Calculated properties

According to PBEsol, AgSr$_2$P in No. 166 has an elastic constant C33 of 33.02 GPa, an elastic constant C44 of 20.10 GPa, a Poisson's ratio (Hill average) of 0.264, a longitudinal speed of sound in a polycrystal of 3.512 km/s, a transverse speed of sound in a polycrystal of 1.990 km/s and an elastic Debye temperature of 208.2 K.

According to PBEsol, AuCa$_2$O$_2$Br in No. 166 has an elastic constant C33 of 112.2 GPa, an elastic constant C44 of 16.89 GPa, a Poisson's ratio (Hill average) of 0.338, a longitudinal speed of sound in a polycrystal of 4.093 km/s, a transverse speed of sound in a polycrystal of 2.023 km/s and an elastic Debye temperature of 251.4 K.

According to r2SCAN, Ti2N2S in P-3m1 has an elastic constant C33 of 298.3 GPa, an elastic constant C44 of 104.9 GPa, a Poisson's ratio (Hill average) of 0.294, a longitudinal speed of sound in a polycrystal of 8.341 km/s, a transverse speed of sound in a polycrystal of 4.505 km/s and an elastic Debye temperature of 651.3 K.

At the PBEsol level, W$_3$Al$_2$V in No. 123 shows an elastic constant C33 of 366.9 GPa, an elastic constant C44 of 94.26 GPa and a Poisson's ratio (Hill average) of 0.358.

According to PBEsol, HfTiN2O in I4mm has an elastic constant C33 of 269.2 GPa, an elastic constant C44 of 22.36 GPa, a Poisson's ratio (Hill average) of 0.382, a longitudinal speed of sound in a polycrystal of 6.266 km/s, a transverse speed of sound in a polycrystal of 2.743 km/s and an elastic Debye temperature of 369.7 K.

According to PBEsol, Pd$_3$Mg$_2$Si in No. 166 has an elastic constant C33 of 258.0 GPa, an elastic constant C44 of 47.87 GPa, a Poisson's ratio (Hill average) of 0.302, a longitudinal speed of sound in a polycrystal of 5.575 km/s, a transverse speed of sound in a polycrystal of 2.971 km/s and an elastic Debye temperature of 394.2 K.

According to LDA, HfZnN$_2$ in No. 166 has an elastic constant C33 of 366.1 GPa, an elastic constant C44 of 39.68 GPa and a Poisson's ratio (Hill average) of 0.343.

At the PBEsol level, Ag$_5$Zr in No. 123 shows an elastic constant C33 of 150.3 GPa, an elastic constant C44 of 61.69 GPa, a Drude plasma energy (mean over directions) of 5.624 eV, a Drude plasma energy (in the basal plane) of 6.029 eV, a Drude plasma energy (along c) of 4.711 eV and a resistivity times mean free path, ρλ (mean over directions) of 11.28 10⁻¹⁶ Ω m².

According to PBEsol, PdTiSi in No. 186 has an elastic constant C33 of 189.9 GPa, an elastic constant C44 of 72.90 GPa, a Drude plasma energy (mean over directions) of 2.246 eV, a Drude plasma energy (in the basal plane) of 2.420 eV, a Drude plasma energy (along c) of 1.850 eV and a resistivity times mean free path, ρλ (mean over directions) of 29.60 10⁻¹⁶ Ω m².

At the PBEsol level, InTi$_2$ScC in No. 123 shows an elastic constant C33 of 286.8 GPa, an elastic constant C44 of 86.53 GPa, a Poisson's ratio (Hill average) of 0.206, a longitudinal speed of sound in a polycrystal of 6.983 km/s, a transverse speed of sound in a polycrystal of 4.248 km/s and an elastic Debye temperature of 556.3 K.

According to r2SCAN+rVV10, Ti$_3$S$_2$Te$_4$ in No. 156 has an elastic constant C33 of 35.70 GPa, an elastic constant C44 of 11.51 GPa and a Poisson's ratio (Hill average) of 0.237.

According to HSE06, Ba2Cd2P2O in I4/mmm has an elastic constant C33 of 76.72 GPa, an elastic constant C44 of 19.12 GPa, a Poisson's ratio (Hill average) of 0.270, a longitudinal speed of sound in a polycrystal of 3.958 km/s, a transverse speed of sound in a polycrystal of 2.223 km/s and an elastic Debye temperature of 253.5 K.

According to PBEsol, Y$_4$Lu in No. 87 has an elastic constant C33 of 64.06 GPa, an elastic constant C44 of 35.34 GPa, a Drude plasma energy (mean over directions) of 3.897 eV, a Drude plasma energy (in the basal plane) of 3.712 eV, a Drude plasma energy (along c) of 4.241 eV and a resistivity times mean free path, ρλ (mean over directions) of 11.79 10⁻¹⁶ Ω m².

According to PBEsol, PbBi$_2$CdO$_6$ in No. 146 has an elastic constant C33 of 92.49 GPa, an elastic constant C44 of 27.06 GPa, a Poisson's ratio (Hill average) of 0.372, a longitudinal speed of sound in a polycrystal of 3.618 km/s, a transverse speed of sound in a polycrystal of 1.633 km/s and an elastic Debye temperature of 221.8 K.

According to PBEsol, Ga$_2$BaTe$_4$ in No. 125 has an elastic constant C33 of 57.90 GPa, an elastic constant C44 of 13.12 GPa, a Poisson's ratio (Hill average) of 0.266, a longitudinal speed of sound in a polycrystal of 2.768 km/s, a transverse speed of sound in a polycrystal of 1.564 km/s and an elastic Debye temperature of 160.5 K.

According to PBEsol, Sr2Li2SSeF2 in P4mm has an elastic constant C33 of 72.75 GPa, an elastic constant C44 of 35.72 GPa, a Poisson's ratio (Hill average) of 0.240, a longitudinal speed of sound in a polycrystal of 4.908 km/s, a transverse speed of sound in a polycrystal of 2.872 km/s and an elastic Debye temperature of 363.2 K.